First-principles data

crystal & case & method & remark & surface-normal component of the infrared intensity per cell [km/mol] \\
\hline
AlN(10-10) with NH2 and H coadsorbed one per site on all first-layer Al and N atoms respectively & band of the antisymmetric N-H stretch of hydrogen-bonded NH2 bonded to Al (one mode per cell) at the reacting site after the step N-H* + Hf(NMe2)4 → N-Hf(NMe2)3* + HNMe2, computational cell 0.9 nm² in area & DFT-PBEsol & not checked against measurements; the product may have lower forms & 7.3 \\